Calculated properties

## V5Pd4Au6 (C2/m)
r2SCAN results
largest atomic magnetic moment: 2.02 μ_B
magnetisation μ_0M: 0.00 T
magnitude of the spin polarization at the Fermi level: 0.00 %

## MnFeO3 (Cc)
r2SCAN+U results
largest atomic magnetic moment: 3.87 μ_B
magnetisation μ_0M: 0.00 T
energy gain of the FM state over the most stable alternative spin configuration: -136 meV per magnetic atom

## ordered RhAs0.8P0.2 (P2_1/c, No. 14)
r2SCAN+rVV10 results
density ρ: 9.01 g cm⁻³
decomposition energy ΔE_d (compound minus competing phases): 58 meV atom⁻¹
cohesive energy per atom: 5.08 eV/atom
DOS at the Fermi level: 0.22 per eV per atom

## PtGe2As4 (P2/m, No. 10)
the learned potential PET-MAD, at its own relaxed structure and not DFT's results
equilibrium volume predicted by a machine-learned interatomic potential: 22.53 Å3/atom
E_f (MLIP energies, MLIP-relaxed geometries): -0.252 eV/atom
machine-learned force field energy above the hull of competing phases at MLFF-optimised geometries: 28 meV atom⁻¹

## yttrium chromium sulfide (Y2Cr2S5) (P2_1/m, No. 11)
r2SCAN+rVV10 results
average volume per atom: 20.1 Å3/atom

## K4Fe12O19(OH)2 (C2/m, No. 12)
r2SCAN+U results
modulus of rigidity: 43 GPa
Young modulus: 113 GPa

## rock-salt AlN
DD-r2SCANH results
DD-r²SCANH direct–fundamental gap difference E_g,dir − E_g: 1.10 eV

## ScZr8Co9Ni3Sn9 (P31m, No. 157)
r2SCAN results
formation enthalpy: -0.50 eV/atom